First-principles data

PbSn<sub>2</sub>Te<sub>4</sub> (space group No. 160) was studied in r2SCAN+rVV10, where its calculated band gap equals 0.00 eV. Within r²SCAN, YNi<sub>4</sub>As<sub>2</sub> (space group No. 136) is found to have a calculated band gap of 0.00 eV. Within r²SCAN, Na<sub>3</sub>Sc<sub>7</sub>Zr<sub>3</sub>S<sub>15</sub> (space group No. 8) is found to have a calculated band gap of 0.00 eV. Within r²SCAN, Na<sub>2</sub>Pd<sub>9</sub>Hg (space group No. 123) is found to have a calculated band gap of 0.00 eV. Within HSE, Pb2Ru2O7 (space group Fd-3m) is found to have a calculated band gap of 0.00 eV. Within r2SCAN+rVV10, Ga7As3O18 (space group P-1) is found to have a calculated band gap of 2.33 eV. Within r²SCAN, RhCu<sub>2</sub>Be<sub>3</sub> (space group No. 123) is found to have a calculated band gap of 0.00 eV. Within GW (G0W0 from r2SCAN), ScSiS<sub>3</sub> (space group No. 12) is found to have a calculated band gap of 2.57 eV. WMn2Zn (space group Fm-3m) was studied in GGA-PBEsol, where its calculated band gap equals 0.00 eV. LiMoO<sub>2</sub>(AsO<sub>4</sub>) (space group No. 33) was studied in HSE, where its calculated band gap equals 4.14 eV. Within HSE, Mg<sub>2</sub>PdO<sub>4</sub> (space group No. 91) is found to have a calculated band gap of 3.36 eV. Within r²SCAN, L12 AgAu<sub>3</sub> is found to have a calculated band gap of 0.00 eV. Within HSE, Ge11As9 (space group Pnnm) is found to have a calculated band gap of 1.90 eV. LiAlO<sub>2</sub> (space group No. 227) was studied in HSE, where its calculated band gap equals 8.30 eV. Li4Sr2CaGe2N6 (space group Cm) was studied in r²SCAN, where its calculated band gap equals 2.91 eV. Within r²SCAN, Ta<sub>36</sub>InSi<sub>17</sub>C<sub>18</sub> (space group No. 160) is found to have a calculated band gap of 0.00 eV.